TaN (#189), ε phase, (01-10)[2-1-10] shear, other stress components relaxed by r²SCAN -> true shear stress τ at γ = 21% 32.1 GPa, true shear stress τ at γ = 24.5% 35.8 GPa, true shear stress τ at γ = 25.6% 36.2 GPa, true shear stress τ at γ = 28% 35.0 GPa
B- and P-doped silica glass with B:P:Si = 3:2:14 (simulated as Si28B6P4O75), reaction P=O + HCl → P(Cl)-OH of one molecule with one P=O bond, lowest among the bonds of this kind examined by r²SCAN+rVV10 (remark: this method missed its lab check on reaction energies; the glass is a bond-switching model) -> E(product) − E(empty glass) − E(free molecule) 0.26 eV
aqueous-phase reaction of F⁻ with Si(SiH3)F2-SiH3 (Si cluster model) that breaks the Si-Si bond, etchant 1 mol dm⁻³, 1 additional explicit solvent water, associative mechanism by PBE0-D3(BJ)/SMD//B3LYP-D4 (remark: this method missed its lab check; no saddle was found, so a constrained structure stands in for it; with so few waters the separated reactants lie too high, so the etchant seems too reactive) -> relative Gibbs energy of TS3 at 25 °C (Si-O bond formation and H transfer, separated reactants = 0) 20.2 kJ/mol
adsorbed Ti cluster of size n = 5 on Ag(111), lowest-energy 3D or upright configuration by r²SCAN+rVV10 -> shortest Ti-Ti bond length in the cluster 2.47 angstrom, shortest distance to a surface Ag atom 2.77 angstrom, Bader charge transfer from the cluster to the support (positive when the cluster loses electrons) 2.17 e, net Hirshfeld spin moment of the cluster 6.4 μB, metal–support adhesion energy of the whole cluster, with the free cluster held in its adsorbed shape (positive if bound) 7.54 eV
Al3Ti (#139), yttrium on the titanium site (Y(Ti)), element-rich limits at μi = μi(pure element) or where a vacancy formation energy reaches zero, other compounds neglected by PBEsol on r²SCAN geometries (remark: not checked against measurements) -> defect formation energy of dissolved Y, Ti-rich chemical potentials, bulk Y reference 0.98 eV, defect formation energy of dissolved Y, Al-rich chemical potentials, bulk Y reference -0.64 eV
baddeleyite (ZrO2), silicon–oxygen complex (Si(Zr)–O(i)), charge +1, spin 1/2, about C1 symmetry, nucleus: O with 4 Zr at 2.13 to 2.27 Å, 3.62 Å from the atom with the most spin by r²SCAN on HSE06 geometries (remark: in a test radical the isotropic part was over 25% off the all-electron value) -> isotropic ¹⁷O HFCC -5.81 MHz, anisotropic part b of the ¹⁷O hyperfine interaction (A∥ = a_iso + 2b) -3.76 MHz
argutite (GeO2), iron on the germanium site (Fe(Ge)), total magnetic moment 4 μB for q = 0 and 5 μB for q = -1, metastable configuration at q = 0 by r²SCAN (remark: a lower electronic state was found; such values missed their lab check) -> Franck–Condon energy EFC in final charge state 0, from the ground-state geometry of initial charge state -1 0.87 eV, HR factor, q = 0, starting at the q = -1 geometry 13, effective phonon energy at charge 0, 0/-1 configuration coordinate 60 meV, Franck–Condon energy EFC in final charge state -1, from the ground-state geometry of initial charge state 0 1.02 eV, HR factor, q = -1, starting at the q = 0 geometry 15, effective phonon energy at charge -1, 0/-1 configuration coordinate 64 meV
rutile SnO2 (P42/mnm), Hg on Sn's site, in its lowest form at each charge by HSE06 (remark: the supercell may bias an open shell's anisotropy; not checked against measurements) -> (0/-1) charge transition level above the VBM at -1.5% hydrostatic volume change 1.668 eV, (0/-1) charge transition level above the VBM at +1.5% hydrostatic volume change 1.545 eV, ε(0/-1) − E_VBM at -2% biaxial (001) strain 1.650 eV, defect level E(0/-1) − Ev, uniaxially stressed along [100] to -1% strain 1.616 eV, defect level E(0/-1) − Ev, uniaxially stressed along [100] to +1% strain 1.602 eV
monoclinic Ga2O3, antimony on the gallium site (Sb(Ga)), charge +1, spin 1/2, on the Ga site with 6 O at a mean 2.00 Å, about Cs symmetry, nucleus: Ga with 4 O at 1.82 to 1.89 Å, 3.51 Å from the atom with the most spin, mean of 3 alike by HSE06 (remark: this charge is never the stable one) -> nuclear quadrupole coupling constant (NQCC) of gallium-69 21.0 MHz, asymmetry of the EFG tensor 0.29, ∫(ρ↑ − ρ↓) dV over the atom's Voronoi cell 0.004 electrons, s-orbital spin population in the atom's PAW sphere 0.001 electrons, p-orbital spin population in the atom's PAW sphere 0.001 electrons
amorphous SiO2 surface carrying 4.1 × 10¹⁴ OH/cm², band of the Si-O stretch of OH bonded to Si (mixed with the motion of the slab's own bonds; the lower in wavenumber of 2 such; 4 modes per cell) at the reacting site before the step O-H* + SiMe3(OEt) → O-SiMe2(OEt)* + CH4, A_cell = 1.5 nm² by r²SCAN+rVV10 (remark: such values missed their lab check in r2SCAN+rVV10; one small patch, and a learned potential made the glass) -> intensity-weighted centroid of the harmonic frequencies 964 cm^-1, vibrational wavenumber in the harmonic approximation with hydrogen exchanged for deuterium 918 cm^-1
clean a-Al2O3 slab, F atom (bonded to W; one of 4 alike) of intact adsorbed WF6, surface coverage 0.90 nm⁻² by r²SCAN ΔSCF on r²SCAN+rVV10 geometries (remark: not checked against measurements; one small patch, and a learned potential made the glass; partly dissociated, with a bond stretched by over 18%; at best metastable, as a reacted form is lower) -> ΔBE_initial(F 1s) vs. F bonded to W in WF6(g) -0.70 eV
bare NiAl(110) surface, ordered monolayer of the amine C4H11N (R-NH2 → RNH2*, R = butyl), molecular coverage 3.46 nm⁻², 2 per periodic cell by BEEF-vdW on rev-vdW-DF2 geometries (remark: not checked against measurements) -> energy change per molecule on reaction of the gas with the uncoated surface (negative if energy is released) -0.78 eV, surface work function prior to functionalisation 4.91 eV